SCAN gives Ag1 Au4 In1 (C2/m, #12) (+1.6% axial strain along [001] at fixed cross-section) a near-Fermi-level density of states (DOS, window half-width ≈ 0.2 eV) of 0.306 states/eV per atom.

PET-MAD-S 1.6+D3(BJ) (machine-learned potential) predicts that Au1 I1 (P-3m1, #164) has a lowest zone-centre optic mode frequency (negative when imaginary) of -47.74 cm-1.

HSE06 gives Cu7Al (P-6m2) (on the lattice of Zn7Al) a near-Fermi-level density of states (DOS, window half-width ≈ 0.2 eV) of 0.230 states/eV per atom.

PBEsol+DMFT predicts that ZnRh2In (Fm-3m) (on the lattice of FeRh2In) has a maximum PM-phase persistent d-shell moment of 0.054 μB, a largest instantaneous d-electron local moment of 1.114 μB and an effective mass enhancement of 1.145.

optB88-vdW predicts that Be1 Se4 Zn3 (Pm, #6) (biaxially strained by +2.4% in the (010) plane) has a calculated smallest direct gap of 1.389 eV.

HSE06 predicts that ordered Cd0.2Mg0.2Zn0.6S0.2Te0.8 (Cm, #8) has an atomic volume of 29.0 Å^3/atom.

PBE0 predicts that Hg2 Mg1 S3 (Cc, #9) has a calculated energy gap of 2.24 eV.

PBEsol gives KTl2TaO4 (Cm) (-1.5% biaxial strain in the (001) plane) (remark: without LO-TO splitting) a highest phonon wavenumber at q = 0 (without LO–TO splitting) of 837 cm-1.

r2SCAN predicts that LaYMo2N6 (Amm2) (-1.5% biaxial strain in the (010) plane) (remark: doubtful) has an average high-frequency dielectric constant of 8.744 and an orientationally averaged refractive index in the long-wavelength limit of 2.957.

HSE06 gives Al2 N4 Sc1 Y1 (C2/m, #12) (biaxially strained by +3% in the (001) plane) a calculated energy gap of 1.84 eV.

PBEsol predicts that Bi1 Cu1 O1 Se1 (P4/nmm, #129) (P = 6 GPa) has a volume change of -5.815 %.

PBEsol predicts that wurtzite BeO (P63mc) (+2% biaxial strain in the (10-10) plane, other dimensions held) has a calculated energy gap of 7.01 eV. Experimentally, unstrained BeO (P63mc) has a band gap of 10.6 eV.